{"formula": "rearranged form of fluorinated monoclinic HfO2(-111), with F, then modified (O replaced by 2 F: 0.8 per nm²)", "case": "recoil ejection of HfF3 from the surface, recoil group: whole HfF3, direction: outward normal, Hf-F bonds to surface: 3, depth of group's Hf below highest atom: 1.07 Å, cell: 1.31 nm², temperature: 0 K", "xc": "PBEsol on r2SCAN geometries", "remark": "not checked against measurements", "neutral HfF3 removal energy at frozen geometry [eV]": 8.61}